Calculated properties

| compound | case | theory | remark | result |
|---|---|---|---|---|
| HfCp(NMe2)3 adsorbed on aminated monoclinic HfO2(001), with 3.8 bridging NH2 and 3.8 bridging OH per nm² | coverage 0.95 per nm², intact | r²SCAN+rVV10 | the surface is metastable, as it has a lower form | energy cost of deforming the surface to its adsorbed geometry 0.01 eV; distortion energy of the adsorbate, E_dist,ads 0.02 eV; interaction energy of the deformed adsorbate and surface -1.07 eV; non-local dispersion part of the adsorption energy -0.76 eV |
| trisilylamine adsorbed on fluorinated rutile TiO2(110), with 5.2 terminal F and 5.2 bridging F per nm² | adsorbed as the whole molecule, 0.87 per square nanometre | r²SCAN+rVV10 | the gap nearly closes, so it's sensitive to the cell and method; the surface is metastable, as it has a lower form; at best metastable, as a reacted form is lower in r2SCAN+rVV10 | energy cost of deforming the surface to its adsorbed geometry 0.01 eV; distortion energy of the adsorbate, E_dist,ads 0.04 eV; interaction energy of the deformed adsorbate and surface -0.47 eV; non-local dispersion part of the adsorption energy -0.31 eV |
| SiHMe3 adsorbed on hydroxylated wurtzite ZnO(10-10), with 3.0 terminal OH, 3.0 bridging OH and 3.0 H2O per nm² | adsorbed as the whole molecule, 0.75 per square nanometre | r²SCAN+rVV10 | - | energy cost of deforming the surface to its adsorbed geometry 0.01 eV; distortion energy of the adsorbate, E_dist,ads 0.02 eV; interaction energy of the deformed adsorbate and surface -0.55 eV; non-local dispersion part of the adsorption energy -0.31 eV |
| EtSH adsorbed on bare Ge(111), with adatoms and rest atoms (2×2) | adsorbed as the whole molecule, 0.60 per square nanometre | r²SCAN+rVV10 | a bond of the surface opens | energy cost of deforming the surface to its adsorbed geometry 0.76 eV; distortion energy of the adsorbate, E_dist,ads 0.05 eV; interaction energy of the deformed adsorbate and surface -1.42 eV; non-local dispersion part of the adsorption energy -0.27 eV |
| SiHCl₃ on GaN(0001) terminated by a 3:1 mix of NH₂ and NH₃ on the top Ga atoms | adsorbed as the whole molecule, 0.95 per square nanometre | r²SCAN+rVV10 | the slab has an unscreened polarization field | energy cost of deforming the surface to its adsorbed geometry 0.00 eV; distortion energy of the adsorbate, E_dist,ads 0.00 eV; interaction energy of the deformed adsorbate and surface -0.40 eV; non-local dispersion part of the adsorption energy -0.27 eV; change in zero-point energy upon adsorption 0.01 eV; top harmonic vibrational wavenumber of the adsorbate 2301 cm^-1 |
| TaCl5 adsorbed on α-cristobalite SiO2(101) with 4.9 F per nm² | coverage 0.61 per nm², intact | r²SCAN+rVV10 | - | energy cost of deforming the surface to its adsorbed geometry 0.04 eV; distortion energy of the adsorbate, E_dist,ads 0.17 eV; interaction energy of the deformed adsorbate and surface -0.79 eV; non-local dispersion part of the adsorption energy -0.39 eV; change in zero-point energy upon adsorption 0.02 eV; top harmonic vibrational wavenumber of the adsorbate 425 cm^-1 |
| SiH2Cl2 adsorbed on fluorinated α-Al2O3(0001), with 5.1 terminal F and 5.1 bridging F per nm² | coverage 0.73 per nm², intact | r²SCAN+rVV10 | at best metastable, as a reacted form is lower in r2SCAN+rVV10 | energy cost of deforming the surface to its adsorbed geometry 0.52 eV; distortion energy of the adsorbate, E_dist,ads 0.10 eV; interaction energy of the deformed adsorbate and surface -1.11 eV; non-local dispersion part of the adsorption energy -0.28 eV; change in zero-point energy upon adsorption 0.03 eV; top harmonic vibrational wavenumber of the adsorbate 2333 cm^-1 |
| ZnEt2 adsorbed on β-Si3N4(0001) with 6.0 Si-H and 6.0 NH per nm² | adsorbed as the whole molecule, 0.67 per square nanometre | r²SCAN+rVV10 | - | energy cost of deforming the surface to its adsorbed geometry 0.01 eV; distortion energy of the adsorbate, E_dist,ads 0.05 eV; interaction energy of the deformed adsorbate and surface -0.70 eV; non-local dispersion part of the adsorption energy -0.37 eV |
| Cl₂ adsorbate on a clean In₀.₅Ga₀.₅As(110) substrate | adsorbed as the whole molecule, 0.69 per square nanometre | r²SCAN+rVV10 | the alloy is an ordered stand-in; at best metastable, as a reacted form is lower in r2SCAN+rVV10 | energy cost of deforming the surface to its adsorbed geometry 0.16 eV; distortion energy of the adsorbate, E_dist,ads 0.66 eV; interaction energy of the deformed adsorbate and surface -1.53 eV; non-local dispersion part of the adsorption energy -0.18 eV; change in zero-point energy upon adsorption 0.01 eV; top harmonic vibrational wavenumber of the adsorbate 258 cm^-1 |
| clean monoclinic ZrO₂(001) substrate after CF₂ adsorption | adsorbed as the whole molecule, 0.93 per square nanometre | r²SCAN+rVV10 | the surface is metastable, as it has a lower form; at best metastable, as a reacted form is lower in r2SCAN+rVV10; a bond of the surface opens | energy cost of deforming the surface to its adsorbed geometry 1.31 eV; distortion energy of the adsorbate, E_dist,ads 0.30 eV; interaction energy of the deformed adsorbate and surface -2.66 eV; non-local dispersion part of the adsorption energy -0.18 eV; change in zero-point energy upon adsorption 0.10 eV; top harmonic vibrational wavenumber of the adsorbate 1135 cm^-1 |
| HBr on a Si(100)-(2×1) slab whose dimer atoms each carry one Br | adsorbed as the whole molecule, 0.85 per square nanometre | r²SCAN+rVV10 | - | energy cost of deforming the surface to its adsorbed geometry 0.00 eV; distortion energy of the adsorbate, E_dist,ads 0.00 eV; interaction energy of the deformed adsorbate and surface -0.21 eV; non-local dispersion part of the adsorption energy -0.10 eV; change in zero-point energy upon adsorption 0.02 eV; top harmonic vibrational wavenumber of the adsorbate 2582 cm^-1 |
| SiMe4 adsorbed on bare TiN(111), ending in Ti | coverage 1.08 per nm², intact | r²SCAN+rVV10 | the slab's magnetism is unchecked; the slab's magnetism is probably much exaggerated; at best metastable, as a reacted form is lower in r2SCAN+rVV10 | energy cost of deforming the surface to its adsorbed geometry 0.01 eV; distortion energy of the adsorbate, E_dist,ads 0.48 eV; interaction energy of the deformed adsorbate and surface -1.21 eV; non-local dispersion part of the adsorption energy -0.44 eV |
| W(CO)₆ adsorbed on the clean p(2×2) Si₀.₅Ge₀.₅(100) surface with buckled dimers | adsorbed as the whole molecule, 0.82 per square nanometre | r²SCAN+rVV10 | one random arrangement of the alloy | energy cost of deforming the surface to its adsorbed geometry 0.01 eV; distortion energy of the adsorbate, E_dist,ads 0.01 eV; interaction energy of the deformed adsorbate and surface -0.54 eV; non-local dispersion part of the adsorption energy -0.39 eV |
| NF₃ on fluorinated rutile SnO₂(110) (4.7 terminal F and 4.7 bridging F per nm²) | adsorbed as the whole molecule, 0.78 per square nanometre | r²SCAN+rVV10 | - | energy cost of deforming the surface to its adsorbed geometry 0.00 eV; distortion energy of the adsorbate, E_dist,ads 0.00 eV; interaction energy of the deformed adsorbate and surface -0.26 eV; non-local dispersion part of the adsorption energy -0.17 eV; change in zero-point energy upon adsorption 0.02 eV; top harmonic vibrational wavenumber of the adsorbate 1039 cm^-1 |
| BCl₃ on an otherwise clean Re(0001) surface | adsorbed as the whole molecule, 0.95 per square nanometre | r²SCAN+rVV10 | at best metastable, as a reacted form is lower in r2SCAN+rVV10 | energy cost of deforming the surface to its adsorbed geometry 0.19 eV; distortion energy of the adsorbate, E_dist,ads 2.12 eV; interaction energy of the deformed adsorbate and surface -4.36 eV; non-local dispersion part of the adsorption energy -0.58 eV; change in zero-point energy upon adsorption -0.01 eV; top harmonic vibrational wavenumber of the adsorbate 576 cm^-1 |